Relaxed structures from a DFT study of a recoiling Al atom in AlSb (F-43m); bonded to 4 Sb, 144-atom cell at 0 K, 11° from pointing at a bonded neighbour, on a line that passes 0.5 Å from the Sb atom 2.6 Å ahead

They can include metastable forms, forms that only their symmetry keeps from distorting, and reference structures, such as a clean host or a free molecule. Many lattices were held, and may come from another functional. Learned potentials proposed many of the starting structures, and made any amorphous part.

A supercell after a recoil (72 Al and 72 Sb atoms), relaxed in r2SCAN:
144
Lattice="12.3627 -9.272 -9.272 12.3627 -9.272 9.272 -12.3627 -9.272 9.272" pbc="T T T"
Al 12.322 -9.282 -9.222
Sb 10.79 -10.844 -7.685
Al 9.253 -9.282 -6.153
Al 12.411 -12.276 -6.096
Sb 10.797 -13.882 -4.626
Sb 7.703 -10.834 -4.606
Sb 16.787 -13.784 -4.416
Sb 14.011 -11.033 -4.403
Al 12.409 -9.34 -3.161
Al 9.251 -12.377 -3.058
Al 6.13 -15.489 -3.034
Al 6.155 -9.308 -3.046
Sb 14.011 -13.788 -1.651
Sb 4.581 -17.027 -1.492
Sb 7.683 -13.912 -1.521
Sb 4.593 -10.842 -1.501
Sb 10.797 -10.811 -1.55
Sb 7.691 -7.748 -1.509
Sb 4.602 -4.651 -1.482
Al 12.472 -15.347 -0.092
Al 18.51 -18.543 0.025
Al 9.163 -15.481 0.044
Al 15.503 -15.425 -0.007
Al -0.043 -12.378 0.04
Al 12.376 -12.3 -0.006
Al 3.058 -9.289 0.047
Al 9.257 -9.29 0.021
Al 6.1 -18.584 0.067
Al 3.034 -15.497 0.069
Al 6.126 -12.397 0.051
Al -0.015 -6.178 0.07
Al 6.157 -6.208 0.053
Al 3.052 -3.111 0.079
Sb 4.593 -20.125 1.637
Sb 10.762 -20.12 1.608
Sb 1.526 -17.063 1.624
Sb 7.673 -17.043 1.603
Sb 13.919 -17.03 1.6
Sb 20.058 -17.014 1.577
Sb -1.577 -13.932 1.582
Sb 4.592 -13.944 1.6
Sb 10.787 -13.904 1.587
Sb 17 -13.889 1.573
Sb 1.512 -10.842 1.587
Sb 7.69 -10.832 1.56
Sb 13.918 -10.81 1.576
Sb -1.58 -7.743 1.576
Sb 4.597 -7.745 1.584
Sb 1.52 -4.657 1.631
Al 18.523 -21.666 3.138
Al -0.035 -15.489 3.124
Al 18.519 -15.464 3.115
Al -3.126 -12.385 3.121
Al 3.048 -12.387 3.141
Al 15.436 -12.373 3.119
Al -0.023 -9.272 3.12
Al 6.153 -9.274 3.128
Al 12.336 -9.291 3.111
Al -3.1 -6.188 3.129
Al 6.059 -21.748 3.218
Al 2.974 -18.674 3.236
Al 15.506 -18.651 3.22
Al 9.193 -18.601 3.162
Al 6.108 -15.509 3.158
Al 12.338 -15.476 3.207
Al 9.155 -12.317 3.21
Al 3.172 -6.119 3.179
Sb 1.556 -7.735 4.639
Sb 10.776 -23.199 4.678
Sb 16.967 -23.201 4.684
Sb 7.636 -20.129 4.69
Sb 13.859 -20.127 4.693
Sb 4.592 -17.079 4.693
Sb -1.579 -17.018 4.683
Sb 10.761 -17.042 4.678
Sb 16.975 -16.996 4.693
Sb 7.681 -13.966 4.692
Sb -4.669 -13.922 4.679
Sb 1.515 -13.946 4.68
Sb 13.9 -13.909 4.692
Sb -1.55 -10.847 4.666
Sb 4.612 -10.839 4.666
Sb 10.803 -10.838 4.679
Sb -4.669 -7.723 4.671
Sb 7.694 -7.742 4.682
Al -3.203 -9.381 6.145
Al 0.013 -6.159 6.133
Al 6.102 -6.118 6.111
Al 12.316 -24.749 6.221
Al 9.208 -21.658 6.217
Al 15.42 -21.677 6.241
Al 12.322 -18.565 6.243
Al -3.124 -15.48 6.213
Al 3.054 -15.517 6.223
Al -6.226 -12.389 6.224
Al -0.035 -12.412 6.227
Al 6.137 -12.386 6.227
Al 12.325 -12.391 6.246
Al 3.069 -9.281 6.207
Al 9.228 -9.287 6.221
Al 6.052 -18.664 6.312
Al 9.231 -15.496 6.256
Al 15.42 -15.473 6.254
Sb 4.421 -20.293 7.633
Sb 1.532 -10.85 7.746
Sb -1.585 -7.752 7.738
Sb 4.629 -7.729 7.72
Sb 10.772 -26.289 7.769
Sb 7.658 -23.196 7.755
Sb 13.863 -23.215 7.782
Sb 10.767 -20.115 7.766
Sb 1.515 -17.064 7.764
Sb 7.663 -17.054 7.756
Sb 13.864 -17.016 7.781
Sb 4.6 -13.951 7.759
Sb -1.583 -13.943 7.778
Sb 10.779 -13.938 7.781
Sb -4.686 -10.844 7.799
Sb 7.684 -10.84 7.764
Sb 13.87 -10.844 7.785
Al 6.11 -21.55 9.229
Al 3.166 -18.611 9.236
Al 9.217 -24.72 9.29
Al 9.228 -18.56 9.314
Al -0.014 -15.507 9.29
Al 6.157 -15.487 9.316
Al -3.134 -12.412 9.324
Al 3.058 -12.409 9.31
Al 9.241 -12.37 9.318
Al -0.031 -9.367 9.316
Sb 4.616 -10.852 10.838
Sb 7.699 -20.116 10.859
Sb -1.579 -17.018 10.85
Sb 4.6 -17.018 10.86
Sb -4.69 -13.923 10.886
Sb 1.512 -13.947 10.854
Sb 7.7 -13.929 10.853
Al 6.154 -18.563 12.389
Al -3.128 -15.479 12.398
Al 3.065 -15.482 12.408
Al -0.031 -12.408 12.398
Sb 4.607 -20.101 13.95
Sb 1.504 -17.019 13.95
Al 3.039 -18.574 15.498

A supercell after a recoil (72 Al and 72 Sb atoms), relaxed in r2SCAN:
144
Lattice="12.3627 -9.272 -9.272 12.3627 -9.272 9.272 -12.3627 -9.272 9.272" pbc="T T T"
Sb 10.787 -10.855 -7.683
Al 9.234 -9.297 -6.16
Al 12.396 -12.329 -6.091
Sb 10.826 -13.926 -4.59
Sb 7.678 -10.849 -4.624
Sb 16.739 -13.801 -4.45
Sb 14.031 -10.984 -4.471
Al 12.411 -9.329 -3.169
Al 9.221 -12.411 -3.09
Al 6.144 -9.322 -3.052
Al 12.39 -15.426 -2.984
Sb 14.056 -13.789 -1.559
Sb 10.739 -10.768 -1.617
Sb 4.579 -17.025 -1.507
Sb 7.676 -13.936 -1.517
Sb 4.582 -10.855 -1.514
Sb 7.67 -7.749 -1.52
Sb 4.574 -4.66 -1.506
Al 15.504 -15.573 -0.09
Al 12.265 -12.306 -0.098
Al 24.665 -18.565 0.035
Al 3.028 -15.488 0.039
Al 9.211 -15.512 0.01
Al 6.127 -12.4 0.032
Al 3.047 -9.297 0.031
Al 9.225 -9.285 0.021
Al 6.127 -6.209 0.038
Al -0.044 -6.2 0.052
Al 3.029 -3.12 0.06
Al 13.863 -13.964 1.373
Sb 10.747 -13.901 1.543
Sb 4.579 -20.125 1.6
Sb 13.883 -17.056 1.558
Sb 1.492 -17.036 1.584
Sb 7.667 -17.03 1.579
Sb 20.039 -17.018 1.569
Sb -1.603 -13.923 1.568
Sb 4.58 -13.94 1.578
Sb 16.964 -13.936 1.554
Sb 1.493 -10.834 1.575
Sb 7.683 -10.845 1.558
Sb 13.867 -10.826 1.551
Sb -1.601 -7.755 1.578
Sb 4.581 -7.753 1.576
Sb 1.498 -4.67 1.604
Al 9.175 -18.612 3.12
Al 15.425 -18.597 3.147
Al -0.054 -15.475 3.108
Al 6.107 -15.498 3.131
Al 12.269 -15.517 3.143
Al 18.494 -15.504 3.141
Al -3.158 -12.385 3.104
Al 3.029 -12.395 3.116
Al 9.198 -12.374 3.141
Al -0.044 -9.281 3.133
Al 6.137 -9.293 3.108
Al 12.295 -9.301 3.134
Al -3.108 -6.195 3.146
Al 6.023 -21.733 3.203
Al 2.981 -18.628 3.164
Al 15.435 -12.353 3.155
Al 3.112 -6.161 3.164
Sb 4.592 -10.854 4.645
Sb 10.751 -23.207 4.667
Sb 7.623 -20.133 4.672
Sb 13.853 -20.128 4.668
Sb 4.574 -17.055 4.662
Sb 10.723 -17.066 4.68
Sb -1.585 -17.025 4.657
Sb 16.951 -17.041 4.684
Sb -4.687 -13.938 4.662
Sb 1.493 -13.942 4.67
Sb 7.668 -13.947 4.664
Sb 13.854 -13.938 4.673
Sb -1.602 -10.846 4.655
Sb 10.75 -10.839 4.675
Sb -4.677 -7.745 4.67
Sb 1.503 -7.716 4.664
Sb 7.669 -7.742 4.658
Al 6.077 -6.126 6.103
Al 12.298 -24.75 6.211
Al 9.186 -21.662 6.205
Al 15.404 -21.675 6.215
Al 12.311 -18.586 6.221
Al -3.134 -15.492 6.206
Al 3.04 -15.506 6.208
Al 9.199 -15.486 6.225
Al 15.412 -15.504 6.234
Al -6.223 -12.403 6.228
Al -0.066 -12.4 6.207
Al 6.123 -12.396 6.211
Al 12.287 -12.374 6.226
Al -3.139 -9.303 6.206
Al 3.017 -9.318 6.168
Al 9.203 -9.28 6.216
Al -6.235 -6.217 6.214
Al 6.057 -18.626 6.259
Sb 4.397 -20.249 7.579
Sb 7.631 -23.205 7.745
Sb 1.493 -10.853 7.75
Sb 4.665 -7.819 7.657
Sb -1.582 -7.745 7.74
Sb 10.754 -26.292 7.761
Sb 13.85 -23.211 7.759
Sb 10.746 -20.123 7.751
Sb 1.493 -17.049 7.755
Sb 7.651 -17.045 7.75
Sb 13.842 -17.031 7.764
Sb 10.766 -13.952 7.758
Sb -1.607 -13.942 7.765
Sb 4.582 -13.947 7.753
Sb 7.688 -10.862 7.753
Sb -4.685 -10.841 7.765
Sb 13.852 -10.849 7.765
Al 6.053 -21.567 9.185
Al 3.138 -18.603 9.211
Al 9.203 -24.727 9.287
Al 12.309 -21.651 9.298
Al 9.207 -18.569 9.302
Al -0.038 -15.492 9.288
Al 6.135 -15.485 9.307
Al -3.163 -12.404 9.318
Al 3.038 -12.401 9.297
Al 9.236 -12.396 9.314
Al -6.252 -9.315 9.315
Al -0.078 -9.318 9.278
Al 6.155 -9.314 9.299
Sb 7.644 -20.132 10.825
Sb -1.589 -17.025 10.842
Sb 4.576 -17.032 10.848
Sb 4.587 -10.846 10.833
Sb -4.723 -13.925 10.877
Sb 1.489 -13.937 10.85
Sb 7.687 -13.942 10.859
Sb -1.605 -10.853 10.852
Al 6.147 -18.555 12.38
Al -3.149 -15.481 12.382
Al 3.037 -15.486 12.389
Al -0.062 -12.4 12.395
Al 6.126 -12.396 12.387
Sb 1.488 -17.027 13.94
Sb 4.584 -13.942 13.936
Sb 4.616 -20.086 13.968
Al 3.026 -18.564 15.499
